{"compound": "In2Al2PAs3", "space_group": "No. 35", "system": "under biaxial strain of +3% in the (001) plane, other dimensions fixed", "method": "DFT-HSE06", "calculated smallest direct gap [eV]": 1.325, "energy relative to the unstrained cell [meV/atom]": 20.49, "mean in-plane stress, positive in tension [GPa]": 4.163}
{"compound": "In2Al2NAs3", "space_group": "No. 115", "method": "DFT-HSE06", "calculated smallest direct gap [eV]": 0.496}
{"compound": "ZnLuAlSe4", "space_group": "No. 82", "system": "at 4 GPa", "method": "DFT-r2SCAN", "calculated smallest direct gap [eV]": 2.389}
{"compound": "Sr2LiCuP2", "space_group": "No. 25", "method": "HISS+SOC", "calculated smallest direct gap [eV]": 0.833}
{"compound": "C6H2Cl2O4", "space_group": "No. 14", "method": "HLE16", "calculated smallest direct gap [eV]": 1.265}
{"compound": "RbLiMoO4", "space_group": "P63", "method": "DFT-HSE06", "calculated smallest direct gap [eV]": 6.247}
{"compound": "CaLaBiZrO6", "space_group": "No. 146", "method": "DFT-HSE06", "calculated smallest direct gap [eV]": 4.732, "median energy of the optical transitions [eV]": 9.113}
{"compound": "C2HBr5", "space_group": "No. 62", "system": "at 1.5 GPa", "method": "PBE0-1/3+SOC", "calculated smallest direct gap [eV]": 5.460}